When Cd3ZnSe3Te (R3m) is calculated with r²SCAN, the a-axis lattice constant is 8.644 Å and the c-axis length is 10.65 Å.
When a freestanding sheet of ordered Zr<sub>0.75</sub>Ti<sub>0.25</sub>S<sub>2</sub> is calculated with r2SCAN+D3(BJ)-ATM, the CBM depth below vacuum is 5.60 eV.
When Hf5TiRh8In2 (P2/m) is calculated with PBEsol, the density of states within about 0.4 eV of the Fermi energy is 0.726 states/eV per atom and the energy of mixing ΔE<sub>mix</sub> (reference states: Hf<sub>3</sub>Rh<sub>4</sub>In and Ti<sub>3</sub>Rh<sub>4</sub>In, both in space group R-3m) is 2.682 meV atom⁻¹.
When the point defect V<sub>Cu</sub><sup>×</sup> (9-fold site) in monoclinic Al<sub>3</sub>Cu<sub>2</sub>Ti (#6) (24-atom host supercell) is calculated with MS-B86bl, the density of states within about 0.4 eV of the Fermi energy is 0.445 states/eV per atom.